DFT results

Calculations on [In(C3H2O4)3]³⁻ in aqueous solution (octahedral, singlet, ligand bound by 6 carboxyl O; ligand, in any protonation state: malonate) with B3LYP-D4/C-PCM with no outer waters yield a zero-point energy of 426.2 kJ/mol and a CN of In of 6.